First-principles data

At the r2SCAN+rVV10, Reuss's bound at 300 K level, NaKTe [P4/nmm] shows a Reuss bulk modulus at 300 K by r2SCAN with dispersion forces of 17.3 GPa.